Within r2SCAN+rVV10, Cs2GaKSb2 [No. 72] is found to have a calculated min. direct gap (incl. SOC) of 1.17 eV.

Within r2SCAN, NaSb2F7·H2O [No. 14] is found to have a calculated min. direct gap (incl. SOC) of 5.02 eV.

C2H4F7OSb [No. 14] was studied in r2SCAN+rVV10, where its calculated min. direct gap (incl. SOC) equals 6.03 eV.

Br6IrNa3 [No. 14] was studied in r2SCAN+rVV10, where its calculated min. direct gap (incl. SOC) equals 1.96 eV.